Calculated properties

At the HSE06 hybrid DFT level, β-europium(II) orthosilicate (remark: without scattering by spins) shows a BTE-calculated a-axis lattice thermal conductivity κL at T = 300 K at the HSE06 level of 1.28 W/m·K, a κ_lat along the b axis at 300 K from the phonon Boltzmann equation in HSE06 of 1.79 W/m·K, a c-axis κl at T = 300 K obtained by solving the BTE at the HSE06 level of 1.31 W/m·K, an average isotopically pure lattice thermal conductivity at 300 K (BTE, HSE06) of 1.44 W/m·K and a largest principal value of the lattice thermal conductivity tensor at 300 K (HSE06, phonon BTE) of 1.79 W/m·K.
According to G0W0 from r2SCAN (with r2SCAN's spin-orbit coupling added), spinel germanium(IV) nitride has a theoretical G0W0+SOC direct band gap of 3.63 eV and a theoretical G0W0+SOC direct–fundamental gap difference of 0.06 eV.